DFT results

With DFT (r2SCAN), we obtain for F interstitial in amorphous In-Ga-O (In:Ga = 1:5) (site of a twofold-coordinated fluoride anion at charge -1, F–Ga and F–In distances of 1.99 and 2.20 Å respectively, Fermi energy at the conduction band edge, with respect to ½F2) (remark: a learned potential made the glass; not checked against measurements; one site in one model) a ΔE_f (charge -1) of -3.68 eV.
Calculations on COH adsorbed on Rh(111) with RPBE//rev-vdW-DF2 (remark: the same calculation in rev-vdW-DF2 missed its lab check) yield a formation energy w.r.t. CH4(g) + H2O(g) + H2(g) of 1.49 eV.
With rev-vdW-DF2, we obtain for N(CH3)2 on Ni-terminated delta-Ni2Si(100) (axes b < a < c) (remark: this method missed its lab check) a formation energy w.r.t. CH4(g) + NH3(g) + H2(g) of 0.96 eV.
With DD-PBE0, we obtain for an O2 molecule at an interstitial site in amorphous InGaZnO with an In:Ga:Zn ratio of 3:1:2 (site beside a cavity, triplet O2 when q = 0, no metal–O bond at either end, n-type limit with E_F at the CBM, vs. O2 gas) (remark: a learned potential made the glass; not checked against measurements, and a related check on crystals missed; without dispersion; one site in one model; includes a lasting rearrangement of the glass) a ΔE_f (charge -2) of -0.99 eV.
With r²SCAN+rVV10//rev-vdW-DF2, we obtain for the WO2(CH3)Cl/W(110) adsorption system (remark: the same calculation in rev-vdW-DF2 missed its lab check; some starts fell apart, so it may be short-lived) a formation energy with W(s), CH4(g), HCl(g), H2O(g) and H2(g) as reference species of -3.56 eV.
Calculations on CH3CH2CH2C adsorbed on Si-terminated NbSi2(10-12) with RPBE//rev-vdW-DF2 (remark: the same calculation in rev-vdW-DF2 missed its lab check) yield a formation energy w.r.t. CH4(g) + H2(g) of 3.61 eV.
With rev-vdW-DF2, we obtain for CH3NCH(ads) on Si-terminated TiSi2(111), C54 phase (remark: this method missed its lab check) a formation energy w.r.t. CH4(g) + NH3(g) + H2(g) of 1.78 eV.
With RPBE//rev-vdW-DF2, we obtain for the COH/Mo(111) adsorption system (remark: the same calculation in rev-vdW-DF2 missed its lab check) a formation energy w.r.t. CH4(g) + H2O(g) + H2(g) of 1.82 eV.